Q: What does LAK ΔSCF on r²SCAN geometries give for a Zn atom (with a share of the trapped electrons; neighbours O at 1.84 and 1.98 Å; nearest metal Ga at 2.45 Å; 1.33 Å from the defect) at an O vacancy (charge 0; the missing O was bonded to 1 In, 1 Ga and 1 Zn; nearest metals Zn at 1.3 Å, Ga at 2.0 Å, In at 2.4 Å, Ga at 3.2 Å and Ga at 3.5 Å) in non-crystalline InGaZnO₄ formed by cooling at 270 kelvin per picosecond (remark: not checked against measurements; a learned potential made the glass)?
A: The core-level Zn 2p binding-energy shift (relative to its element's mean in the defect-free film) is 0.24 eV.